| Formula | System | Method | Remark | Dissociation energy at 0 K [eV] |
|---|---|---|---|---|
| gas-phase dissociation ScEt2(OH)⁺ → ScEt2 + OH⁺ | - | ωB97M-V//ωB97X-D3(BJ) | not checked against measurements | 11.35 |
| the gas-phase dissociation TeCl(NHtBu)⁺ → Te(NHtBu) + Cl⁺ | - | ωB97M-V//ωB97X-D3(BJ) | not checked against measurements; the ion is at best metastable | 7.91 |
| gas-phase dissociation MgPh2⁺ → MgPh + Ph⁺ | - | ωB97M-V//ωB97X-D3(BJ) | not checked against measurements | 3.39 |
| gas-phase dissociation Sn(dmae)2⁻ (rearranged) → Sn(dmae)⁻ (rearranged) + dmae | dmae: 2-dimethylaminoethoxo | ωB97M-V//ωB97X-D3(BJ) | not checked against measurements; the ion is at best metastable | 3.43 |
| gas-phase dissociation V(O)Et3⁺ (rearranged) → VEt3⁺ (rearranged) + O | - | ωB97M-V//ωB97X-D3(BJ) | not checked against measurements | 6.34 |
| gas-phase dissociation Mo(CO)5(PMe3)⁻ (in loosely held pieces) → Mo(CO)5⁻ + PMe3 | - | ωB97M-V//ωB97X-D3(BJ) | not checked against measurements | 0.25 |
| gas-phase dissociation Mg(EtCp)(OH)⁻ → Mg(EtCp) + OH⁻ | - | ωB97M-V//ωB97X-D3(BJ) | not checked against measurements; the ion is at best metastable | 3.02 |
| gas-phase dissociation Hf(NMe2)2(OMe)⁺ → Hf(NMe2)(OMe) + NMe2⁺ (rearranged) | - | ωB97M-V//ωB97X-D3(BJ) | not checked against measurements | 3.94 |
| the gas-phase dissociation Mo(acac)3⁻ → Mo(acac)2 + acac⁻ | acac: acetylacetonato | ωB97M-V//ωB97X-D3(BJ) | not checked against measurements; spin-contaminated | 1.76 |
| the gas-phase dissociation Mg(OH)(acac)⁺ → Mg(acac)⁺ + OH | acac: acetylacetonato | ωB97M-V//ωB97X-D3(BJ) | not checked against measurements | 2.28 |
| gas-phase dissociation AlH(NMe2)2⁺ → AlH(NMe2) + NMe2⁺ (rearranged) | - | ωB97M-V//ωB97X-D3(BJ) | not checked against measurements | 2.02 |
| gas-phase dissociation Co(iPr-amd)2⁻ → Co(iPr-amd)⁻ + iPr-amd | iPr-amd: N,N'-diisopropylacetamidinato | ωB97M-V//ωB97X-D3(BJ) | not checked against measurements; the double hybrid and the other functionals disagree; a ground state's spin is unsure; the ion is at best metastable | 3.72 |
| gas-phase dissociation TeCl(SMe)⁺ → TeCl + SMe⁺ (rearranged) | - | ωB97M-V//ωB97X-D3(BJ) | not checked against measurements | 1.68 |
| Cr(CO)4(NH3)⁺ → Cr(CO)4⁺ + NH3 (gas phase) | - | ωB97M-V//ωB97X-D3(BJ) | not checked against measurements; far from the other functionals; the double hybrid and the other functionals disagree; a ground state's spin is unsure | 1.13 |
| the gas-phase dissociation Cr(C2H4)(CO)5⁺ → Cr(CO)5⁺ + C2H4 | - | ωB97M-V//ωB97X-D3(BJ) | not checked against measurements; far from the other functionals; the double hybrid and the other functionals disagree; a ground state's spin is unsure | 1.36 |
| gas-phase dissociation Cr(C2Me2)(CO)4⁺ → Cr(C2Me2)(CO)3⁺ + CO | C2Me2: 2-butyne | ωB97M-V//ωB97X-D3(BJ) | not checked against measurements; far from the other functionals; a ground state's spin is unsure | 0.65 |